First-principles data

[GW (G0W0@r2SCAN)] CuAg3Mo2Te8 (F222), +1% biaxial strain in the (010) plane: calculated band gap = 0.79 eV
[DFT (PBEsol)] SiSn (Pnnm): transverse speed of sound in a polycrystal = 2.908 km/s, elastic Debye temperature = 321.3 K
[PET-MAD-S 1.6 (machine-learned potential)] rubidium germanium chloride (Amm2) (remark: without LO-TO splitting): highest zone-center phonon frequency = 286 cm-1
[r2SCAN meta-GGA] Cr3Rh13 (Amm2), at 4 GPa (remark: doubtful): volume = 13.4 Å³/atom
[GFN1-xTB (tight binding)] titanium carbide (P63/mmc): bulk modulus = 217 GPa; vs lab value: TiC (rock-salt, Fm-3m): bulk modulus 242 GPa
[HSE06 hybrid DFT] CoAl8 (I4/mmm): formation energy = -0.01 eV/atom
[DFT (PBEsol)] Al4Ta3NbO16 (C2): calculated band gap = 3.28 eV
[r2SCAN meta-GGA] ditungsten nitride (P-31m), on the lattice of Cr2N: mean distance to the nearest neighbour = 1.908 Å, mean distance from the W site to its 3 nearest neighbours = 1.927 Å
[DFT (PBEsol)] Zr2AgAuZn4 (Amm2): formation energy = -0.31 eV/atom
[HSE06 hybrid DFT] Cu2NbVO6 (R3): calculated band gap = 1.90 eV
[DFT (PBEsol)] SrCrF6 (R-3m): largest spin moment on one atom = 1.909 μB
[r2SCAN meta-GGA] selenium trioxide (P6322): reflectance at 589 nm = 24.78 %, refractive index at 589 nm = 2.780, extinction coefficient at 589 nm = 0.703, refractive index at 193 nm = 2.632, extinction coefficient at 193 nm = 0.611